Pd [Fm-3m], intrinsic stacking fault on (111), under 2% compressive biaxial strain in the plane by PBEsol on r²SCAN geometries (remark: not checked against measurements) → fault energy per unit area 140 mJ/m²
amorphous Si₃N₄ with 4.3 NH₂ and 4.3 NH per 100 Å² of surface, reaction Mo(CO)6 → MoC6O6(NH2)* (in which the surface's Si-N bond parts, with what it took from the surface in brackets) at a full inhibitor layer of CF3COOH (bound by CF3COOH + NH2* → C2O2F3* + NH3; 3.4 per nm²), supercell area of 1.16 nm² by r²SCAN+rVV10 (remark: one patch of a glass that a learned potential made; the slab has a lower form) → TS bond length of the reacting O–Si pair 2.19 Å, TS bond length of the reacting C–N pair 1.49 Å, TS bond length of the reacting Si–N pair 1.92 Å
underdense amorphous InGaZnO₄ of density 4.75 g/cm³, O atom (bonded to 2 Ga and 1 Zn; 3.94 Å from the defect) at interstitial H (charge -1; as a hydroxyl; nearest metals Zn at 2.6 Å, In at 2.8 Å, In at 2.8 Å, Zn at 2.9 Å and Zn at 3.1 Å) by LAK on r²SCAN geometries (remark: such values missed their lab check; a learned potential made the glass; it may ionize in a larger cell; metals trap two of the electrons, and in HSE06 such forms are almost never as stable as charge +1) → C_Q (e²qQ/h) of ¹⁷O 5.25 MHz
gas-phase fragmentation of the IrO₂Br⁻ anion to Br⁻ and neutral IrO₂ by ωB97M-V//ωB97X-D3(BJ) (remark: not checked against measurements) → 0 K dissociation energy 2.30 eV
the reaction SiH2F2* → SiH2F* + F* on Si-terminated IrSi(011) (axes b < a < c) by rev-vdW-DF2 (remark: this method missed its lab check; the path may rise further; only an estimate, as no saddle converged) → Ea from the adsorbed reactant 0.50 eV, saddle-point energy with respect to the gaseous reactant 0.23 eV
a-InGaZnO (In:Ga:Zn = 1:2:1), O atom (bonded to 1 In, 1 Ga and 1 Zn; 3.06 Å from the defect) at an O vacancy holding two H (charge 0; as two H on metals; the missing O was bonded to 1 In, 2 Ga and 1 Zn; nearest metals Ga at 1.8 Å, Ga at 2.1 Å, In at 2.1 Å, Zn at 2.6 Å and Zn at 3.6 Å) by LAK on r²SCAN geometries (remark: such values missed their lab check; a learned potential made the glass) → C_Q (e²qQ/h) of ¹⁷O 4.71 MHz
free-standing ZrO₂ slab (parent phase: polar orthorhombic Pca21, orientation: (010), cation layers: 6), c as the polar axis, uptake of 1 NH₃ per surface in a 27 Å² cell by r²SCAN+rVV10 (remark: not checked against measurements) → longitudinal surface stress along the 5.08 Å edge of the surface cell (negative if compressive) -2.02 N/m, in-plane surface stress normal to the 5.08 Å lattice vector (positive = tensile) 0.79 N/m, magnitude of the surface shear stress along the 5.08 Å cell edge 0.49 N/m
gas-phase reaction SiH3(OCH2CF3) → SiH2 + CF3CH2OH by ωB97M-V//PBE0-D3(BJ) (remark: not checked against measurements) → ΔH‡_298K for a single step 321.5 kJ mol⁻¹, ΔG^‡ for one step at 298 K, 1 bar 321 kJ mol⁻¹, ΔG^‡ for one step at 500 K, 1 bar 320 kJ mol⁻¹, ΔG^‡ for one step at 700 K, 1 bar 319 kJ mol⁻¹
gaseous BBr2I, name: dibromoiodoborane by B2GP-PLYP-D3(BJ)//ωB97X-D3(BJ) → vertical IP 9.75 eV, adiabatic IP 9.62 eV
c-elemental silicon, Se_Si-Ge_Si associate, net charge 0 e by r2SCAN meta-GGA (remark: such values missed their lab check; one k-point can split like atoms by about 0.3 eV; the frozen core may make Si's shifts 10 to 20% too large) → initial-state Si 2p core-level binding-energy shift relative to the perfect crystal, averaged over 3 atoms 3.0 Å from the defect center 0.14 eV, mean Si 2p BE shift vs. defect-free bulk in the initial-state approximation (2 atoms 3.2 Å from the defect centre, lower-valued of 2 groups at this distance) 0.50 eV, initial-state chemical shift of the silicon 2p binding energy, referenced to the perfect lattice, for the atom with the higher value of 2 distinct kinds lying 3.2 Å from the centre of the defect 0.65 eV, initial-state Si 2p core-level binding-energy shift relative to the perfect crystal, averaged over 4 atoms 4.1 Å from the defect center 0.12 eV, initial-state Si 2p core-level binding-energy shift relative to the perfect crystal, averaged over 3 atoms 4.8 Å from the defect center 0.02 eV, initial-state Si 2p core-level binding-energy shift relative to the perfect crystal, averaged over 3 atoms 5.0 Å from the defect center 0.08 eV
neutral aqueous hydrolysis of Si(OSiH₃)₂F–OSiH₃ (a cluster mimicking SiO₂) at the Si–O bond, pure water, 3 explicit water molecules added, via the associative pathway by PBE0-D3(BJ)/SMD//B3LYP-D4 (remark: this method missed its lab check) → activation free energy at 25 °C (largest rise from the reactants or any earlier minimum) 62.0 kJ mol⁻¹, log10 of the per-bond transition state theory rate in s⁻¹ at 25 °C in pure H2O 1.9
the aqueous cleavage of the Si-Ge bond of Si(GeH3)3-GeH3 (a cluster model of SiGe) by F⁻, 3 further explicit waters, etchant at 1 mol/L, associative path by r²SCAN-D4/SMD//B3LYP-D4 (remark: this method missed its lab check; no saddle was found, so a constrained structure stands in for it) → Gibbs free energy of TS2 (Si–Ge bond cleavage) relative to the separated reactants at 25 °C 101.1 kJ mol⁻¹
fcc metallic silver, v_Ag-Au_Ag associate, lowest-energy structure on the migration pathway by r2SCAN meta-GGA (remark: a rival form or path lies close; the same calculation in PBEsol missed its lab check) → defect relaxation volume -5.7 Å^3
bare Mo(110), reaction MoCl5 → MoCl4* + Cl* at a full inhibitor layer of trimethoxy(phenyl)silane (bound by SiPh(OMe)3 → SiC9H13O3* + ½ H2; 1.3 per nm²), less one molecule per cell,, 1.54 nm² cell, gas at 10 Pa by transition-state theory on optB88-vdW//r²SCAN+rVV10 (remark: not checked against measurements; an upper limit; other bonds change too; the adsorbed precursor is ionized, so this holds only at about one per cell; with estimated vibrations) → log₁₀ of the net reaction rate per surface site (s⁻¹) at 250 °C, side reactions ignored 4.1, log₁₀ of the net reaction rate per surface site (s⁻¹) at 400 °C, side reactions ignored 4.1, log₁₀ of the net reaction rate per surface site (s⁻¹) at 550 °C, side reactions ignored 4.0
gas-phase dissociative ionization e⁻ + AsMe2(NCO) → AsMe2 + NCO⁺ + 2 e⁻ by B2GP-PLYP-D3(BJ)//ωB97X-D3(BJ) (remark: not checked against measurements) → reaction threshold energy from thermochemistry at 0 K 15.32 eV
clean Ru(0001), reaction Ru(chd)(CO)3 → Ru(chd)(CO)3* (between the inhibitors; Ru(chd)(CO)3 = tricarbonyl(1,3-cyclohexadiene)ruthenium) at a full inhibitor layer of 3-hexyne (bound by hexyne → C6H9* + ½ H2; 3.2 per nm²), less one molecule per cell,, supercell area of 1.57 nm² by rev-vdW-DF2//r²SCAN+rVV10 (remark: not checked against measurements; the inhibitors move aside, over an unknown barrier; the top may be a constrained point on the way into the layer) → ETS relative to the separated reactants 0.23 eV, ETS − EIS, with the adsorbed state as initial state (IS) 0.72 eV
α-cristobalite SiO₂(101) with 4.9 single Si-OH groups per nm², reaction O-H* + HfCp(NMe2)3 → O-Hf(NMe2)3* + CpH (first ligand exchange), surface supercell of 1.63 nm² by r²SCAN+rVV10 (remark: other bonds change too) → zero-point vibrational energy (ZPVE) correction to the reaction energy between separated reactants and separated products -0.06 eV
gaseous ZrF3Cl, name: chlorotrifluorozirconium by ωB97M-V//ωB97X-D3(BJ) → chlorine 3p content of the orbital vacated by vertical electron removal 91 %, zirconium 4d content of the orbital vacated by vertical electron removal 4 %, root-mean-square radius of the orbital emptied on vertical ionisation 1.3 Å
beta-Ga2O3 [C2/m], C on O's site next to interstitial H, charge +1, on the O site with 3 Ga at 1.84 to 1.94 Å, atom: O with 1 H at 1.05 Å, 3 Ga at 1.91 to 2.13 Å and 1 O at 2.48 Å, 1.0 Å from the defect by r2SCAN meta-GGA → net Bader charge on O in the ground state -1.33 e, Bader charge difference Δq of O (defective minus pristine crystal) -0.03 e
zinc-blende SiGe [F4̄3m], Ta_Si center, chemically ordered alloy, defect charge +1 by r2SCAN meta-GGA (remark: leaves out electrons in basins with no nucleus) → Bader effective charge of an individual Si atom at a distance of 3.9 Å from the defect center 0.29 e, average Bader charge of 3 Si atoms 4.0 Å from the defect center 0.32 e, Bader effective charge of an individual Si atom at a distance of 4.6 Å from the defect center 0.30 e, Bader effective charge of an individual Ge atom at a distance of 5.4 Å from the defect center -0.31 e, average Bader charge of 2 Ge atoms 5.5 Å from the defect center -0.32 e
polar orthorhombic (Pca21) Hf₀.₂₅Zr₀.₇₅O₂ with Ce on 6.25% of the cation sites, no applied stress, one SQS realization with cell contents Zr₂₃Hf₇Ce₂O₆₄ by r²SCAN+rVV10 → effective number of nearest neighbors of O 3.4, d_mean(O), bond length 2.149 Å
SiMe3Cl adsorbed on amorphous HfO2 with 6.7 F per nm², adsorbed as the whole molecule, 0.84 per square nanometre by RPA@PBEsol//r²SCAN+rVV10 (remark: not checked against measurements; one small patch, and a learned potential made the glass; the surface is metastable, as it has a lower form) → adsorption energy E_ads (negative = exothermic) -0.77 eV
monoclinic (P21/c) ZrO2 with Sr on 3.12% of the cation sites and compensating vacancies on 1.56% of the O sites, clamped to the polar phase's (001) plane at +1% biaxial strain, in its own lowest orientation, one quasi-random Zr31SrO63 cell by DFT-LDA (remark: not checked against measurements) → short lattice constant of the pseudocubic cell 5.071 Å, pseudocubic lattice parameter bpc, with apc ≤ bpc ≤ cpc 5.210 Å, largest of the three pseudocubic cell lengths 5.275 Å
amorphous MoO₃ with 4.1 × 10¹⁴ OH/cm² (model of Mo native oxide), reaction [C6H5N]H* + Hf(NMe2)4 → [C6H5N]Hf(NMe2)3* + HNMe2 (Hf(NMe2)4 = tetrakis(dimethylamido)hafnium) at a full inhibitor layer of aniline (bound by aniline + OH* → C6H6N* + H2O; 2.7 per nm²), less one molecule per cell,, supercell area of 1.46 nm² by optB88-vdW//r²SCAN+rVV10 (remark: not checked against measurements; a higher saddle may lie on the way; a structure isn't fully relaxed; from a constrained structure, not a true saddle; its electronic state is in doubt; one patch of a glass that a learned potential made) → ETS relative to the separated reactants -0.76 eV, ETS − EIS, with the adsorbed state as initial state (IS) 1.18 eV
tungsten monocarbide [P6̄m2], structure type WC, tensile axis ∥ [101̄0], other σij = 0 by r2SCAN meta-GGA → ΔV/V0 at 1% tensile strain 0.6 %, ΔV/V0 at 2.5% tensile strain 1.5 %, ΔV/V0 at 5% tensile strain 3.1 %, ΔV/V0 at 7.5% tensile strain 4.7 %, ΔV/V0 at 10% tensile strain 6.5 %, ΔV/V0 at 12.5% tensile strain 8.3 %
Ni(2 ML)/Co(0001) (pseudomorphic) by RPBE (remark: the added element's arrangement is assumed) → d-band centroid of outermost-layer Ni measured from the Fermi level -1.35 eV
gas-phase dissociation GaMeF → GaF + CH3 by PBE0-D3(BJ)//ωB97X-D3(BJ) (remark: not checked against measurements) → BDE(0 K) 0.78 eV
bixbyite diindium trioxide, Fᵢ center, lowest-energy structure on the migration pathway by DFT (PBEsol) (remark: not checked against measurements) → lowest of the three principal elastic dipole components, charge -1, Fermi level pinned to the VBM (positive = lattice dilation) 4.1 eV, intermediate principal value of the elastic dipole tensor (positive = expansive) for charge state -1, Fermi level at the VBM 7.4 eV, largest elastic dipole eigenvalue at charge -1, Fermi energy at the valence-band maximum (positive if the lattice expands) 7.4 eV
N atom with a dangling bond and two back bonds to Si near the boundary between nitridated SiO₂ and the (110) Si substrate, 0.3 Å into the amorphous SiO2 from interface 2, total charge 0, reaction: N-H → bare N + H in a nearby bond by r2SCAN meta-GGA (remark: one path at one site in one model; only H's modes are counted; not checked against measurements) → zero-point vibrational energy (ZPVE) correction to the forward barrier height, with H -0.172 eV, ZPE correction to the forward barrier (D) -0.121 eV, ZPVE correction to the reverse reaction barrier with H -0.078 eV, ΔZPE‡_rev (D) -0.055 eV, ZPE correction to the reaction energy (H) -0.093 eV, reaction-energy shift from zero-point motion for ²H -0.066 eV
reaction 3 Mo(CO)6(g) + SiCl4(g) + 2 H2(g) → Mo3Si(s) + 18 CO(g) + 4 HCl(g) by RPBE//rev-vdW-DF2 (remark: this method missed its lab check, putting depositions too far uphill) → reaction energy (electronic) 15.15 eV, ΔG_rxn (200 °C, each gas at 1 bar) 3.10 eV, ΔG_rxn (300 °C, each gas at 1 bar) 0.80 eV, ΔG_rxn (400 °C, each gas at 1 bar) -1.47 eV
clean Cu(111), reaction MoF6 → MoF5* + F*, 0.88 nm² slab cell, gas phase at 10 Pa by transition-state theory on rev-vdW-DF2//r²SCAN+rVV10 (remark: this method missed its lab check on sticking probabilities; the product can fall back, so it assumes a further step that takes 1 s) → log₁₀ of the net reaction rate per surface site (s⁻¹) at 150 °C, side reactions ignored -15.0, log₁₀ of the net reaction rate per surface site (s⁻¹) at 250 °C, side reactions ignored -14.3, log₁₀ of the net reaction rate per surface site (s⁻¹) at 350 °C, side reactions ignored -13.8, log₁₀ of the net reaction rate per surface site (s⁻¹) at 450 °C, side reactions ignored -13.4
a stack of pseudomorphic Al0.25Ga0.75As on GaAs(001), interface 1 by HSE06 hybrid DFT (remark: the alloy is an ordered stand-in; not checked against measurements) → conduction band offset (CBM of Al0.25Ga0.75As less that of GaAs) 0.19 eV